Simulation summary

* SiH$_{3}$(NiPr$_{2}$)* on rutile SnO$_{2}$(110) fluorinated with 4.7 on-top and 4.7 bridging F per nm², coverage 0.78 per nm², reacted: its Si on 2 F, rearranged, and in the adsorbate 1 Si-H bond opened and 1 N-H bond formed: RPBE-D3//r2SCAN+rVV10 (remark: not checked against measurements; electrons probably enter the slab's conduction band, so it's sensitive to the cell and method; depends on the slab's thickness; other products may be lower) energy change on reactive adsorption of the gas-phase molecule (negative if exothermic) -3.49 eV
* β-Si$_{3}$N$_{4}$(0001) with 6.0 NH$_{2}$/nm² and 6.0 NH/nm², band of the symmetric N-H stretch of hydrogen-bonded NH2 bonded to Hf and Si (one mode per cell) at the reacting site after the step N-HfCl3* + N2H4 → N-HfCl2(NHNH2)* + HCl (earlier: HfCl4 binds at N-H and loses Cl as HCl), lateral cell size 1.5 nm²: rev-vdW-DF2 (remark: such values missed their lab check in r2SCAN+rVV10; the product may have lower forms) harm. freq. 3221 cm-1
* perovskite KNbO3, (110) film at -2% biaxial strain, space group Amm2: G0W0@PBEsol on r2SCAN+rVV10 geometries (remark: not checked against measurements) calculated bandgap energy 3.59 eV
* c-boron nitride, Be–Mg complex ($\mathrm{Be_{B}}$–$\mathrm{Mg_{B}}$), net charge -1, electron spin 1/2, roughly Cs local symmetry: PBEsol on HSE06 geometries total spin-up minus spin-down population of the B atoms 0.02 electrons, total spin-up minus spin-down population of the Be atoms 0.01 electrons, total spin-up minus spin-down population of the Mg atoms 0.03 electrons, total spin-up minus spin-down population of the N atoms 0.94 electrons
* amorphous In-Ga-Zn-O (In:Ga:Zn = 5:1:3), In atom (bonded to 4 O at 2.00 to 2.13 Å), defect-free, melt-quenched sample 5: r²SCAN (remark: such values missed their lab check, which had only other elements; a learned potential made the glass) ¹¹⁵In quadrupolar coupling constant C_Q 194 MHz, η (EFG) 0.43
* SnF$_{4}$ (001), reaction Sn* + 4 F* + 3 H2O(g) → Sn vacancy + SnF(OH)3(g) + 3 HF(g) at a top Sn atom (originally bonded to 6 F), lateral cell area of 1.65 nm²: r2SCAN+rVV10 (remark: this method missed its lab check on which materials etch) energy of the overall reaction per atom removed 5.36 eV
* zincite (zinc oxide), Pb at the Zn position, charge +1, spin 1/2, about C3v symmetry, nucleus: Zn with 4 O at 1.96 to 2.02 Å, 5.19 Å from the atom with the most spin: r2SCAN on HSE06 geometries (remark: the isotropic part lacks core polarization) isotropic part of the zinc-67 hyperfine coupling 0.86 MHz, ⁶⁷Zn dipolar hyperfine coupling T (A∥ = a$_{iso}$ + 2T) 0.23 MHz
* zircon-type ZrSiO$_{4}$, F–vacancy complex ($\mathrm{F_{O}}$–$\mathrm{V_{Zr}}$), 0 charge state, S = 1/2, symmetry close to C1: DD-PBE0 on HSE06 geometries (remark: this charge is never the stable one) total spin-up minus spin-down population of the F atoms 0.00 electrons, total spin-up minus spin-down population of the O atoms 1.01 electrons, total spin-up minus spin-down population of the Si atoms -0.01 electrons, total spin-up minus spin-down population of the Zr atoms -0.01 electrons